First-principles data

orthorhombic Ti$_{6}$W$_{3}$Ni$_{2}$Pd in Immm
functional: optPBE-vdW
remark: doubtful: it includes the strain energy of another functional's geometry
energy of mixing ΔE$_{mix}$ (reference states: Ti$_{2}$WNi and Ti$_{2}$WPd, both in space group Fm$\bar{3}$m): 1.593 meV atom⁻¹